Calculated properties

Formula; Symmetry; System; Functional; Remark; Result
copper; Fm-3m, #225; periodically ordered alloy containing 1 P_Cu per 16 Cu lattice sites, neutral Cu15P cell of space group Im-3m, uniaxial tension along [110], other stress components relaxed; r²SCAN; -; lateral strain normal to both the tensile axis and [001] at 10% elongation 3.0 %
amorphous In-Zn oxide (In:Zn = 1:2); -; "O atom (of a hydroxyl; neighbours In at 2.10 Å (which has 6 O), Zn at 2.11 Å (4 O), Zn at 2.43 Å (5 O); H at 0.968 Å; 0.97 Å from the defect) at interstitial H (charge +1; as a hydroxyl; nearest metals Zn at 2.5 Å, In at 2.6 Å, Zn at 2.6 Å, Zn at 2.6 Å and In at 3.0 Å)"; LAK on r2SCAN geometries; "such values missed their lab check; a learned potential made the glass; includes a lasting rearrangement of the glass"; "electric quadrupole coupling constant C_Q of the O-17 nucleus -6.90 MHz; quadrupolar asymmetry 0.37"
OH-terminated α-cristobalite SiO2(101) with 4.9 single Si-OH groups per nm²; -; band of the O-H stretch of weakly hydrogen-bonded OH bonded to Si (3 modes per cell) at the reacting site before the step La-O-H* + HfCl4 → La-O-HfCl3* + HCl (earlier: LaCp3 binds at O-H and loses Cp as CpH, then H2O replaces the grafted group's Cp with OH, releasing CpH (twice)), cell area 1.6 nm²; r2SCAN+rVV10; "such values missed their lab check in r2SCAN+rVV10; other bonds also changed, which the equation doesn't show"; "position of the band's lowest-lying mode in the harmonic approximation 3751 cm⁻¹; harmonic vibrational frequency of the band's highest mode 3784 cm⁻¹; harmonic vibrational frequency for an electric field normal to the surface 3767 cm⁻¹; harmonic IR band position for light polarized parallel to the surface 3760 cm⁻¹"
reaction AlI3* → AlI2* + I* on Al/Co-terminated CoAl(110) precovered with 3.3 I per nm²; -; surface cell area 0.91 nm²; harmonic transition-state theory on RPBE//rev-vdW-DF2; may be too fast, as any rise to the separated fragments isn't counted; "log₁₀ of the forward rate constant k_f (s⁻¹) at 200 °C 10.1; log₁₀ of the forward rate constant k_f (s⁻¹) at 300 °C 10.5; log₁₀ of the forward rate constant k_f (s⁻¹) at 400 °C 10.9; log10 of the reactive sticking coefficient at 300 °C, neglecting site blocking by the layer -0.1"
interstitial B at the coincidence interface of Si-terminated CoSi2(111) with β-Si3N4(0001); -; most stable interstitial site that displaces no host atom, one solute atom per 0.49 nm², matched at 4:1 surface cells, rotated by 0°, Si3N4 strained by -1.2% and -1.2%; r²SCAN; "not checked against measurements; an idealized interface, with no sites tried inside the Si3N4; it's nearly two separate defects in one place; depends on the coverage, as the cell is narrow"; segregation energy from its most stable form, which pushes one Co off its site into an interstice, in bulk CoSi2 (negative if bound) 0.29 eV
wurtzite gallium nitride; P63mc, #186; Be_i-Al_Ga complex, charge +2, Cs symmetry, local vibrational mode: the 8th highest of 10 found about its light atoms, in a phonon gap; r²SCAN; "its lab check passed, but had no case like this; further local modes may be missing"; harm. freq. 379 cm⁻¹
zinc blende indium phosphide; -; P_In, charge +1, spin 1/2, about C3v symmetry, nucleus: In with 4 P at 2.56 Å, 6.46 Å from the atom with the most spin, mean of 3 alike; DD-PBE0 on HSE06 geometries; its structure isn't quite that of the measured centre; Voronoi atomic spin population ρ 0.006 electrons
reaction CNH2* → NH2* + C* on Sc/Si-terminated ScSi(010) (axes c < a < b); -; -; RPBE//rev-vdW-DF2; not checked against measurements; reaction energy E_rxn, non-interacting separate adsorbates -0.82 eV